Calculated properties

Compound & Space group & Functional & Calculated smallest direct gap [eV] \\
\hline
HfGeTi2O8 & Pmm2 & r2SCANh & 3.690 \\